## BeSeTeZn (Pmc21, no. 26)
PBEsol+D3(BJ) results
remark: doubtful: it includes the strain energy of another functional's geometry
energy of mixing from BeZnTe2 and BeZnSe2 in the Pmc21 structure: 36.31 meV/atom